{"formula": "Sn2HfF8", "case": "sheet", "xc": "HISS", "E_vac − E_CBM [eV]": 1.29}